DFT results

Hf2Au in I4/mmm, (110) surface, 4.5 Å film
functional: WC
remark: doubtful: it includes the strain energy of another functional's geometry
surface energy: 2.0 J/m²

TiSiO4 in Cmmm, (100) surface, 12.5 Å film
functional: rigid-ion Morse (force field)
surface energy: 1.9 J/m²

Sr2CN2Cl2 in C2/m, (100) surface, 14.3 Å film
functional: MACE-MPA-0 (machine-learned potential)
surface energy: 0.7 J/m²

TaNbN2 in Imm2, (100) surface, 5.9 Å film
functional: DFT (PBE)
surface energy: 2.9 J/m²

karrooite (magnesium dititanate), (0 0 1) facet, film thickness 4.9 Å
functional: SevenNet-l3i5+D3(BJ) (machine-learned potential)
surface energy: 1.4 J/m²

hcp metallic lead, (0001) facet, film thickness 14.9 Å
functional: DFT (PBE)
surface energy: 0.3 J/m²
expt.: Pb (fcc, Fm-3m): mean surface energy = 0.61 J/m² (best value, extrapolated to 0 K)

BiZn in Pbca, (0 0 1) facet, film thickness 8.5 Å
functional: PET-OMat-S (machine-learned potential)
surface energy: 0.1 J/m²

alpha-lithium aluminum oxide in R-3m, (11-20) facet, film thickness 5.6 Å
functional: PET-OMat-S (machine-learned potential)
surface energy: 1.9 J/m²

CdHg4SeTe4 in R3m, (11-20) facet, film thickness 4.6 Å
functional: PBE+D3(BJ)
remark: doubtful: it includes the strain energy of another functional's geometry
surface energy: 0.4 J/m²

hexagonal close-packed nickel, (0001) facet, film thickness 10.2 Å
functional: DFT (PBE)
surface energy: 1.8 J/m²
expt.: Ni (Fm-3m): mean surface energy = 1.9 J/m² (at high temperature, weighted wire creep)

α-niobium subcarbide in Pnma, (1 0 0) facet, film thickness 21.7 Å
functional: PET-MAD-S 1.6 (machine-learned potential)
surface energy: 3.2 J/m²

ZrTiO4 (zirconium titanate) in I-4m2, (1 0 0) facet, film thickness 5.9 Å
functional: SevenNet-l3i5 (machine-learned potential)
surface energy: 0.7 J/m²

alpha-cristobalite silicon dioxide, (0 0 1) facet, film thickness 8.9 Å
functional: DFT (PBE)
surface energy: 1.9 J/m²
expt.: SiO2 (amorphous): mean surface energy = 0.27 J/m² (surface enthalpy)

CuMgP in Pnma, (1 0 0) facet, film thickness 6.5 Å
functional: PET-OMat-S (machine-learned potential)
surface energy: 0.8 J/m²

hcp Mn in P63/mmc, (0001) surface, 4.0 Å film
functional: r2SCAN meta-GGA
remark: doubtful: it includes the strain energy of another functional's geometry
surface energy: 2.8 J/m²

hcp elemental silver in P6_3/mmc, (0001) facet, film thickness 4.7 Å
functional: DFT-LDA
surface energy: 1.2 J/m²
expt.: Ag (Fm-3m): mean surface energy = 1.1 J/m² (solid-vapour, at the melting point)

Ta2CAl in R-3m, (11-20) surface, 9.2 Å film
functional: DFT (PBE)
remark: doubtful: it includes the strain energy of another functional's geometry
surface energy: 2.5 J/m²

Al3Cu in P-3m1, (10-10) facet, film thickness 4.8 Å
functional: EAM (force field)
surface energy: 1.0 J/m²

KH (potassium hydride) in Fm-3m, (0 0 1) facet, film thickness 5.6 Å
functional: revPBE
remark: doubtful: it includes the strain energy of another functional's geometry
surface energy: 0.1 J/m²

SnCu3 in Pmmn, (1 0 0) facet, film thickness 4.3 Å
functional: DFT (PBE)
surface energy: 0.9 J/m²

C40 niobium disilicide, (0001) facet, film thickness 11.0 Å
functional: DFT (PBE)
remark: doubtful: it includes the strain energy of another functional's geometry
surface energy: 2.2 J/m²

HgK2O2 in I4/mmm, (1 0 0) facet, film thickness 3.9 Å
functional: DFT (PBEsol)
surface energy: 0.3 J/m²

CsK4 in C2/m, (010) surface, 14.7 Å film
functional: DFT-LDA
surface energy: 0.1 J/m²

VWO4 in Cmmm, (0 1 0) facet, film thickness 13.5 Å
functional: PET-OMAD-S (machine-learned potential)
surface energy: 1.0 J/m²